Calculated properties

GGA-PBE predicts that monoclinic Pb<sub>3</sub>CdTe<sub>4</sub> in C2/m, #12 (remark: doubtful: the gap is so narrow that the bands may be inverted) has a harmonic average of the effective mass of holes over crystal directions of 0.136 m0. LDA predicts that a freestanding sheet of β-GaSe in P6<sub>3</sub>/mmc, #194 (3-layer) has a harmonic average of the effective mass of holes over crystal directions of 2.776 m0. PBE+D3(BJ) predicts that monoclinic ordered In<sub>0.5</sub>Ga<sub>0.5</sub>Se in Pm, #6 has a harmonic average of the effective mass of holes over crystal directions of 0.146 m0, a G<sub>H</sub> of 17.07 GPa, a Young's modulus (Voigt–Reuss–Hill average) of 42.75 GPa, a largest normal-mode wavenumber at the simulation cell's Brillouin-zone center of 261.2 cm^-1 and an alloy formation enthalpy from the R3m parent compounds InSe and GaSe of 12.09 meV/atom. GGA-PBE gives rhombohedral ordered Li<sub>2</sub>S<sub>0.5</sub>Se<sub>0.5</sub> in R-3m, #166 a harmonic average of the effective mass of holes over crystal directions of 0.646 m0, a G<sub>H</sub> of 29.00 GPa, a Young's modulus (Voigt–Reuss–Hill average) of 69.35 GPa, a C11 of 76.53 GPa and a C12 of 19.20 GPa. GLLB-SC gives a freestanding sheet of Al<sub>8</sub>Te<sub>4</sub>SeS<sub>3</sub> a harmonic average of the effective mass of holes over crystal directions of 0.235 m0. BLYP gives rhombohedral LaAlO<sub>3</sub> in R-3c, #167 (remark: doubtful) a harmonic average of the effective mass of holes over crystal directions of 1.699 m0. GGA-PBEsol gives LiBiO3 in R-3 a harmonic average of the effective mass of holes over crystal directions of 2.832 m0. GGA-PBE gives tetragonal Sr<sub>2</sub>H<sub>2</sub>BrCl in P4mm, #99 a harmonic average of the effective mass of holes over crystal directions of 0.864 m0, a largest normal-mode wavenumber at the simulation cell's Brillouin-zone center of 962.1 cm^-1 and an alloy formation enthalpy from the P4/nmm parent compounds SrHBr and SrHCl of 4.899 meV/atom. PBE+D3(BJ) gives a freestanding sheet of monoclinic BiSb<sub>5</sub>Te<sub>9</sub> in Cm, #8 (2-layer) a harmonic average of the effective mass of holes over crystal directions of 0.267 m0. MS2 gives a freestanding sheet of P-AuBr (3-layer) a harmonic average of the effective mass of holes over crystal directions of 0.380 m0. revPBE+D3(BJ) predicts that monoclinic In<sub>3</sub>Ga<sub>3</sub>Se<sub>4</sub>Te<sub>2</sub> in Cm, #8 has a harmonic average of the effective mass of holes over crystal directions of 0.150 m0. GGA-PBEsol predicts that indium gallium aluminum oxide (InGaAl₂O₆) in R3 (remark: doubtful) has a harmonic average of the effective mass of holes over crystal directions of 1.899 m0. PBE+D3(BJ) gives ScBiSb2Te6 in Pm a harmonic average of the effective mass of holes over crystal directions of 0.125 m0, a G<sub>H</sub> of 21.96 GPa, a Young's modulus (Voigt–Reuss–Hill average) of 54.56 GPa, a largest normal-mode wavenumber at the simulation cell's Brillouin-zone center of 217.8 cm^-1 and an alloy formation enthalpy from the P2/m parent compounds BiSbTe<sub>3</sub> and ScSbTe<sub>3</sub> of -2.144 meV/atom. GGA-PBEsol gives rhombohedral Sr<sub>2</sub>PbAl<sub>3</sub>Ge<sub>3</sub>H<sub>3</sub> in R3, #146 (remark: doubtful: the gap is so narrow that the bands may be inverted) a harmonic average of the effective mass of holes over crystal directions of 0.406 m0. r²SCAN gives ZrHf2GeO8 in Pmm2 a harmonic average of the effective mass of holes over crystal directions of 3.215 m0. LDA predicts that rhombohedral ordered Si<sub>0.5</sub>Ge<sub>2.5</sub>N<sub>4</sub> in R-3m, #166 has a harmonic average of the effective mass of holes over crystal directions of 0.754 m0. GGA-PBE predicts that Ba5Sr3Zn4S12 in Pm has a harmonic average of the effective mass of holes over crystal directions of 0.716 m0 and an alloy formation enthalpy from the Pnma parent compounds Sr<sub>2</sub>ZnS<sub>3</sub> and Ba<sub>2</sub>ZnS<sub>3</sub> of 2.439 meV/atom. GGA-PBEsol predicts that cubic MgCdIn<sub>4</sub>O<sub>8</sub> in F-43m, #216 (remark: doubtful) has a harmonic average of the effective mass of holes over crystal directions of 6.834 m0. WC predicts that rhombohedral SnSiS<sub>3</sub> in R3c, #161 has a harmonic average of the effective mass of holes over crystal directions of 0.341 m0. RPBE gives monoclinic MgSiO<sub>3</sub> in C2/m, #12 a harmonic average of the effective mass of holes over crystal directions of 2.931 m0. GGA-PBE predicts that monoclinic ordered GaP<sub>0.8</sub>As<sub>0.2</sub> in Cm, #8 has a harmonic average of the effective mass of holes over crystal directions of 0.171 m0. PBE+D3(BJ) predicts that orthorhombic NaBiSSe in Pmn2<sub>1</sub>, #31 (remark: doubtful) has a harmonic average of the effective mass of holes over crystal directions of 0.617 m0. PBE+D3 predicts that triclinic In<sub>2</sub>Ga<sub>3</sub>AlAs<sub>5</sub>P in P1, #1 has a harmonic average of the effective mass of holes over crystal directions of 0.072 m0. GGA-PBEsol predicts that monoclinic ordered Ga<sub>0.6</sub>Al<sub>0.4</sub>N in Cm, #8 has a harmonic average of the effective mass of holes over crystal directions of 0.492 m0. vdW-DF-cx predicts that hexagonal LaYCl<sub>6</sub> in P-6, #174 (remark: doubtful) has a harmonic average of the effective mass of holes over crystal directions of 1.957 m0. GGA-PBEsol predicts that smithsonite (ZnCO<sub>3</sub>) in R-3c, #167 has a harmonic average of the effective mass of holes over crystal directions of 1.658 m0 and a largest normal-mode wavenumber at the simulation cell's Brillouin-zone center of 1404 cm^-1. GGA-PBEsol predicts that trigonal Mg<sub>3</sub>Cd<sub>3</sub>Zn<sub>6</sub>Se<sub>11</sub>S in P31m, #157 has a harmonic average of the effective mass of holes over crystal directions of 0.337 m0 and an alloy formation enthalpy from the P3m1 parent compounds MgCdZn<sub>2</sub>S<sub>4</sub> and MgCdZn<sub>2</sub>Se<sub>4</sub> of 4.508 meV/atom. GLLB-SC predicts that a sheet of Mo2S3Se in C2/m (2 layers) has a harmonic average of the effective mass of holes over crystal directions of 0.910 m0. PBE+D4 predicts that hexagonal AgCuAl<sub>2</sub>O<sub>4</sub> in P-6m2, #187 (remark: doubtful) has a harmonic average of the effective mass of holes over crystal directions of 7.135 m0. r2SCAN+D4 gives a freestanding sheet of hexagonal BiTeI in P6<sub>3</sub>mc, #186 (number of layers: 1) a harmonic average of the effective mass of holes over crystal directions of 0.748 m0. PBE+SOC predicts that a freestanding sheet of 2H-WTe<sub>2</sub> in P6<sub>3</sub>/mmc, #194 (number of layers: 1) has a harmonic average of the effective mass of holes over crystal directions of 0.304 m0. GGA-PBE predicts that Mg2Sc2InGaC4 in I-42m has a harmonic average of the effective mass of holes over crystal directions of 4.720 m0.